DFT results

formula, space group, system, theory, largest paramagnetic-state d-shell local moment at long times [μ_B], largest instantaneous d-electron local moment [μ_B]
monoclinic In2V2O7, "C2/m, monoclinic", -, PBEsol+DMFT, 0.766, 1.599
cubic MnCo2Sn, "Fm-3m, cubic", "magnesium substituting for cobalt (MgCo), 1 in every 16 substituted", PBEsol+DMFT, 3.569, 3.715